DFT results

When the carbon-magnesium pair (C_{Si}–Mg_{Si}) in 4H-SiC in P63mc, hexagonal (4H polytype, charge -2, on the Si site with 4 C at 1.88 to 1.89 Å, atom: Mg with 4 C at 2.08 to 2.12 Å, part of the defect) is calculated with PBEsol ΔSCF on r²SCAN geometries (remark: such values missed their lab check, which had only other elements; the frozen core may make Mg's shifts 10 to 20% too large), the Mg 2p core-level binding energy shift relative to substitutional Mg on the Si site in charge state -2 is 0.03 eV.
We ran r²SCAN on HSE06 geometries on a manganese-for-hafnium substitution in HfZrO4 in Pc, monoclinic (polar orthorhombic phase, Hf and Zr in alternate (001) planes, charge 0, spin 3/2, about C1 symmetry, nucleus: O with 1 Mn at 1.92 Å, 1 Hf at 2.23 Å and 1 Zr at 2.24 Å, 1.92 Å from the atom with the most spin) (remark: in a test radical the isotropic part was over 25% off the all-electron value) and found that its ¹⁷O isotropic hyperfine coupling constant is -1.85 MHz and its ¹⁷O anisotropic hfi parameter (A∥ − a)/2 is 4.35 MHz.
We ran r²SCAN+rVV10 on MoO2Cl2 on 1 ML Cl-capped Ge(111) (one Cl atop each top Ge) (non-dissociative adsorption, θ = 0.80 nm⁻²) and found that its minimum nonbonded Mo(ads)···Cl(surf) distance is 4.16 Å, its largest Mo-O bond length change upon adsorption is 0.002 Å and its largest Mo-Cl bond length change upon adsorption is 0.001 Å.
We ran HSE06 on r²SCAN+rVV10 geometries on Zn- and W-codoped o-Hf0.5Zr0.5O2 (Pca2₁), Zn at 6.25% and W at 6.25% of the cation sublattice (σ = 0, one Hf14Zr14Zn2W2O64 SQS supercell, coherent polarization reversal with polar/spacer layer exchange) (remark: not checked against measurements; may be too low, as this method's own top may lie elsewhere; another path to the same state is lower) and found that its polarization switching barrier is 29.3 meV per formula unit.
When the scandium-tin pair (Sc_{Ga}–Sn_{Ga}) in GaN (charge +1, atom: Sc with 4 N at 2.04 to 2.10 Å, part of the defect) is calculated with PBEsol ΔSCF on r²SCAN geometries (remark: such values missed their lab check, which had only other elements), the Sc 2p core-level binding energy shift relative to substitutional Sc on the Ga site in charge state 0 is 0.44 eV.
When the beryllium-chlorine pair (Be_{Ga}–Cl_{O}) in beta-Ga2O3 (charge +1, spin 1/2, on the Ga site with 4 O at a mean 1.84 Å and the O site with 3 Ga at a mean 1.91 Å, about C1 symmetry, nucleus: Be with 3 O at 1.57 to 1.68 Å and 1 Cl at 2.15 Å, part of the defect, 1.68 Å from the atom with the most spin) is calculated with r²SCAN on HSE06 geometries, the ⁹Be isotropic hyperfine interaction constant a is 2.92 MHz, the axial hyperfine constant (A∥ − a_iso)/2 of the ⁹Be nucleus is -0.99 MHz, the beryllium-9 nuclear quadrupole coupling constant (NQCC) is 1.40 MHz and the Voronoi atomic spin population ρ is -0.007 electrons.
When a Si vacancy containing 4 H atoms close to the interface between Si2N2O and the underlying Si(001) (at a depth of 3.5 Å in the Si from interface 1) is calculated with DFT-r2SCAN (remark: one site in one model; a broken-symmetry spin state; not checked against measurements), the passivation reaction energy ΔEr (products minus reactants, H2 molecules as the atom reservoir, EF at mid-gap of Si) is -3.62 eV.
When a lone Zr ad-atom directly on MgO(100), with no layer in between is calculated with transition-state theory on PBEsol with r²SCAN+rVV10's prefactor (remark: the same calculation in r2SCAN+rVV10 missed its lab check on barriers; functionals disagree on its spin), the adatom hop rate per path along the easy diffusion direction at 25 °C is 3.2 s⁻¹, the adatom hop rate per path along the easy diffusion direction at 100 °C is 760 s⁻¹, the adatom hop rate per path along the easy diffusion direction at 250 °C is 390000 s⁻¹ and the adatom hop rate per path along the easy diffusion direction at 400 °C is 1.2e+07 s⁻¹.
We ran DFT-r2SCAN on a Ga atom (bonded to 4 O; 3.81 Å from the defect) at an O vacancy holding one H (charge +1; as H on metal; the missing O was bonded to 3 Ga; nearest metals Ga at 1.6 Å, Ga at 1.9 Å, Ga at 2.3 Å, Ga at 3.2 Å and Ga at 3.6 Å) in gallium zinc oxide (amorphous, 5 Ga per 1 Zn) (remark: such values missed their lab check; a learned potential made the glass; includes a lasting rearrangement of the glass) and found that its ⁷¹Ga quadrupole coupling C_Q (eQV_zz/h) is -14.2 MHz and its quadrupolar asymmetry is 0.34.
We ran r²SCAN+rVV10 on an AbC AbC-stacked parallel MgCl2-on-SnS2 heterobilayer (anion positions in capital letters, lowest plane first, strained to remove the lattice mismatch) (remark: not checked against measurements) and found that its valence band maximum at 0.28 of the way from Γ to M relative to the upper vacuum level is -6.996 eV, its layer-projected weight of the valence band maximum (VBM) on layer 1 from the bottom is 100 %, its layer-projected weight of the valence band maximum (VBM) on layer 2 from the bottom is 0.00 %, its E_CBM at M w.r.t. the vacuum above the top surface is -5.044 eV, its layer-resolved CBM weight (layer 1, numbered bottom to top) is 99 % and its layer-resolved CBM weight (layer 2, numbered bottom to top) is 1 %.
We ran r²SCAN with a full core hole on an O atom (neighbours Ga at 1.88 Å (which has 5 O), Ga at 1.89 Å (4 O), Zn at 1.95 Å (5 O), Zn at 2.47 Å (5 O)) in gallium zinc oxide (amorphous, 1 Ga per 1 Zn) (quenched structure 7, no defects, broadening of 1 eV, energy axis shifted so the ZnO peak matches experiment) (remark: such values missed their lab check; a learned potential made the glass) and found that its O K-edge XANES onset energy at σ = 0.25 Mb is 532.26 eV, its center of gravity of the O K-edge absorption from 528 to 548 eV is 539.07 eV, its energy of the 1st of 3 peaks in the oxygen K-edge X-ray absorption spectrum is 533.9 eV, its hν at the 2nd of 3 O K-edge absorption maxima is 537.3 eV and its O K-edge absorption peak energy (3rd of 3 peaks) is 540.6 eV.
We ran rev-vdW-DF2 on the reaction Cu(hfac)(cod)(g) + Zn(C2H5)2(g) → Cu(s) + Zn(C2H5)(hfac)(g) + cod(g) + 1/2 C2H4(g) + 1/2 C2H6(g) (cod: 1,5-cyclooctadiene, hfac: hexafluoroacetylacetonate) (remark: this method missed its lab check, putting depositions too far uphill) and found that its electronic energy change of the reaction, ΔE is -0.71 eV, its ΔG at 200 °C with each gas at 1 bar is -1.49 eV, its ΔG at 300 °C with each gas at 1 bar is -1.65 eV and its ΔG at 400 °C with each gas at 1 bar is -1.81 eV.